Computed values

antiparallel bilayer of GaSe-type InS on SnSe2 with its upper layer shifted 5/6 of the cell's long diagonal from AbC CbbC stacking, sites lettered bottom to top, anions in capitals, strained to a common lattice, AbC AccA at 1/3
functional: r2SCAN+rVV10
remark: not checked against measurements
energy relative to AbC AccA stacking: 51.79 meV per unit cell
van der Waals gap (distance between facing atomic planes): 3.515 angstrom
out-of-plane potential difference (top minus bottom, in vacuum): 3.6 mV

a bilayer of GaSe-type Ga2SeTe (Se-Ga-Ga-Te from the bottom) on SnSe2 midway between AbC AccA and AbC BaaB stacking, sites lettered from the bottom, anions in capitals, strained to a common lattice
functional: HSE06-D3(BJ) on r2SCAN+rVV10 geometries
remark: not checked against measurements; sensitive to the layer spacing, which this method didn't relax
energy relative to AbC AccA stacking: 25.57 meV per unit cell

antiparallel bilayer of GaSe-type AlS on HfS2 with its upper layer shifted 5/12 of the cell's long diagonal from AbC CbbC stacking, sites lettered bottom to top, anions in capitals, strained to a common lattice, AbC AccA at 1/3
functional: r2SCAN+rVV10
remark: not checked against measurements
energy relative to AbC AccA stacking: 8.01 meV per unit cell
van der Waals gap (distance between facing atomic planes): 3.201 angstrom
out-of-plane potential difference (top minus bottom, in vacuum): 54.8 mV

bilayer of GaSe-type Ga2SSe (Se-Ga-Ga-S from the bottom) on PtSe2 in AbC CbbC stacking, stacking listed bottom to top, anions in uppercase, layers strained to a common in-plane lattice constant
functional: DFT-LDA
remark: not checked against measurements
energy relative to AbC AccA stacking: 73.18 meV per unit cell
van der Waals gap (distance between facing atomic planes): 3.750 angstrom
out-of-plane potential difference (top minus bottom, in vacuum): -139.4 mV

AbC–BaaB-stacked antiparallel van der Waals heterobilayer of GaSe-type AlS on PtS₂, stacking listed bottom to top, anions in uppercase, layers strained to a common in-plane lattice constant
functional: HSE06-D3(BJ) on r2SCAN+rVV10 geometries
remark: not checked against measurements; sensitive to the layer spacing, which this method didn't relax
energy relative to AbC AccA stacking: 7.13 meV per unit cell

bilayer of GaSe-type GaInSe2 (Se-Ga-In-Se from the bottom) on SnSe2 with its upper layer shifted 5/12 of the cell's long diagonal from AbC CbbC stacking, sites lettered bottom to top, anions in capitals, strained to a common lattice, AbC AccA at 1/3
functional: r2SCAN+rVV10
remark: not checked against measurements
energy relative to AbC AccA stacking: 9.48 meV per unit cell
van der Waals gap (distance between facing atomic planes): 3.265 angstrom
out-of-plane potential difference (top minus bottom, in vacuum): -205.0 mV

a bilayer of GaSe-type Ga2SSe (Se-Ga-Ga-S from the bottom) on SnS2 in AbC BaaB stacking, sites lettered from the bottom, anions in capitals, strained to a common lattice
functional: r2SCAN+rVV10
remark: not checked against measurements
energy relative to AbC AccA stacking: 6.61 meV per unit cell
van der Waals gap (distance between facing atomic planes): 3.224 angstrom
out-of-plane potential difference (top minus bottom, in vacuum): -198.6 mV
interlayer shear mode (SM) frequency for rigid layers: 14.9 cm-1
rigid-layer compressional mode frequency: 28.5 cm-1
electron transfer from the bottom layer to the top layer: -0.77 ×10¹² cm⁻²

a bilayer of GaSe-type GaInS2 (S-Ga-In-S from the bottom) on HfSe2 in AbC BaaB stacking, sites lettered from the bottom, anions in capitals, strained to a common lattice
functional: HSE06-D3(BJ) on r2SCAN+rVV10 geometries
remark: not checked against measurements; sensitive to the layer spacing, which this method didn't relax
energy relative to AbC AccA stacking: 12.71 meV per unit cell

an antiparallel bilayer of GaSe-type AlSe on PtSe2 in AbC CbbC stacking, sites lettered from the bottom, anions in capitals, strained to a common lattice
functional: optB86b-vdW
remark: not checked against measurements; sensitive to the choice of valence shells
energy relative to AbC AccA stacking: 80.23 meV per unit cell
van der Waals gap (distance between facing atomic planes): 3.796 angstrom